LC-ωPBE-D3(BJ)/SMD//B3LYP-D4 run on Ge-H oxidation of the Ge model cluster GeH2(GeH3)-H by ClO⁻(aq), 3 further explicit waters, etchant at 1 mol/L, one-step oxidation (remark: this method missed its lab check; the change with temperature is unreliable; B3LYP-D4 and ωB97M-V disagree, so the saddle may be misplaced; only the oxidant's O transfer was searched, and its Cl transfer may be much faster; ωB97M-V's barriers for Ge and SiGe are far above those from measured etch rates) finished: decadic logarithm of the Eyring–Polanyi rate per bond in s⁻¹ at 80 °C with etchant at 1 mol dm⁻³ = -12.1
PBE0-D3(BJ)/SMD//B3LYP-D4 run on wet-etch scission of the Si-N bond in the silicon oxynitride cluster Si(OSiH3)2(NH2)-NHSiH3 by 2 × HF, 3 further explicit waters, etchant at 1 mol/L, its parts already together, associative path (remark: this method missed its lab check; the change with temperature is unreliable; probably overstates the barrier, as another protonated group would leave first; rough, as its top isn't a saddle; ωB97M-V's Si-N barriers are far below those from measured etch rates) finished: common logarithm of the transition-state theory (TST) rate per bond per second with 1 molar pre-associated etchant at 80 °C = 9.1
PBE0-D3(BJ)/SMD//B3LYP-D4 run on HF-assisted Ge–F bond hydrolysis in aqueous [GeF4-F]⁻, 3 further explicit waters, etchant at 1 mol/L, associative path (remark: this method missed its lab check; the change with temperature is unreliable) finished: decadic logarithm of the Eyring–Polanyi rate per bond in s⁻¹ at 80 °C with etchant at 1 mol dm⁻³ = 2.9
LC-ωPBE-D3(BJ)/SMD//B3LYP-D4 run on oxidation of the Ge–Ge bond in the germanium cluster model Ge(GeH3)2(OH)–GeH3 by peracetic acid in aqueous solution, 3 further explicit waters, etchant at 1 mol/L, one-step oxidation (remark: this method missed its lab check; the change with temperature is unreliable; ωB97M-V's barriers for Ge and SiGe are far above those from measured etch rates) finished: decadic logarithm of the Eyring–Polanyi rate per bond in s⁻¹ at 80 °C with etchant at 1 mol dm⁻³ = -9.5
LC-ωPBE-D3(BJ)/SMD//B3LYP-D4 run on H3O⁺-assisted cleavage of the Ge-H bond of GeH3-H by HF in aqueous solution, 3 further explicit waters, etchant at 1 mol/L, its parts already together, direct path with no adduct (remark: this method missed its lab check; the change with temperature is unreliable; ωB97M-V's barriers for Ge and SiGe are far above those from measured etch rates) finished: common logarithm of the transition-state theory (TST) rate per bond per second with 1 molar pre-associated etchant at 80 °C = -8.6
ωB97M-V/C-PCM//B3LYP-D4 run on the aqueous cleavage of the Si-O bond of Si(C(CH3)3)(OH)2-OSiH3 (a cluster model of a low-k film or a silane's monolayer) by H3PO4, 3 further explicit waters, etchant at 1 mol/L, associative path (remark: this method missed its lab check; the change with temperature is unreliable) finished: decadic logarithm of the Eyring–Polanyi rate per bond in s⁻¹ at 80 °C with etchant at 1 mol dm⁻³ = -4.3, decadic logarithm of the Eyring–Polanyi rate per bond in s⁻¹ at 160 °C with etchant at 1 mol dm⁻³ = -3.2
PBE0-D3(BJ)/SMD//B3LYP-D4 run on the aqueous cleavage of the Si-N bond of Si(OH)3-NH2 (a cluster model of silicon nitride) by HF2⁻, 2 further explicit waters, etchant at 1 mol/L, associative path (remark: this method missed its lab check; the change with temperature is unreliable; ωB97M-V's Si-N barriers are far below those from measured etch rates) finished: decadic logarithm of the Eyring–Polanyi rate per bond in s⁻¹ at 80 °C with etchant at 1 mol dm⁻³ = 5.5
r2SCAN-D4/SMD//B3LYP-D4 run on the aqueous cleavage of the Si-O bond of Si-OH at a corner of the cage Si4O6, whose other corners bear H (a cluster model of SiO2) by water, 3 further explicit waters, in pure water, associative path (remark: this method missed its lab check; the change with temperature is unreliable) finished: log10 of the reaction rate per bond in 1/s from the Eyring equation for pure water at 80 °C = 6.0, log10 of the reaction rate per bond in 1/s from the Eyring equation for pure water at 160 °C = 5.6
ωB97M-V/C-PCM//B3LYP-D4 run on Si-Si bond cleavage in SiH2(NH2)-SiH3 by OH⁻ in aqueous solution (Si-rich SiN_x cluster model), 3 further explicit waters, etchant at 1 mol/L, associative path (remark: this method missed its lab check; the change with temperature is unreliable) finished: decadic logarithm of the Eyring–Polanyi rate per bond in s⁻¹ at 80 °C with etchant at 1 mol dm⁻³ = 5.5
LC-ωPBE-D3(BJ)/SMD//B3LYP-D4 run on the aqueous cleavage of the Si-O bond of Si(OH)F2-OSiH3 (a cluster model of SiO2) by acid hydrolysis with H3O⁺, 1 further explicit water, etchant at 1 mol/L, associative path (remark: this method missed its lab check; the change with temperature is unreliable; with so few waters the barrier may be far off) finished: decadic logarithm of the Eyring–Polanyi rate per bond in s⁻¹ at 80 °C with etchant at 1 mol dm⁻³ = -3.8, decadic logarithm of the Eyring–Polanyi rate per bond in s⁻¹ at 160 °C with etchant at 1 mol dm⁻³ = -2.3
r2SCAN-D4/SMD//B3LYP-D4 run on the aqueous cleavage of the Si-Ge bond of Si(OH)-Ge at a corner of a ten-atom cage cut from silicon and capped with H, as on a (111) face, with Si elsewhere (a cluster model of SiGe) by HF, 3 further explicit waters, etchant at 1 mol/L, associative path (remark: this method missed its lab check; the change with temperature is unreliable; rough, as its top isn't a saddle; ωB97M-V's barriers for Ge and SiGe are far above those from measured etch rates) finished: decadic logarithm of the Eyring–Polanyi rate per bond in s⁻¹ at 80 °C with etchant at 1 mol dm⁻³ = 2.1
LC-ωPBE-D3(BJ)/SMD//B3LYP-D4 run on the aqueous cleavage of the Y-O bond of Y(OH)2(H2O)-OSi(OH)3 (a cluster model of a silicate of Y) by acid hydrolysis with H3O⁺, 3 further explicit waters, etchant at 1 mol/L, hydrolysis (remark: this method missed its lab check; the change with temperature is unreliable; the metal has fewer neighbors than in many solids, so may react far more easily than its film; the metal may hold too few waters; ωB97M-V's barriers on metals are below measured ones; forms with a further bridge, which can be much lower, were left out) finished: decadic logarithm of the Eyring–Polanyi rate per bond in s⁻¹ at 80 °C with etchant at 1 mol dm⁻³ = 5.9, decadic logarithm of the Eyring–Polanyi rate per bond in s⁻¹ at 160 °C with etchant at 1 mol dm⁻³ = 7.0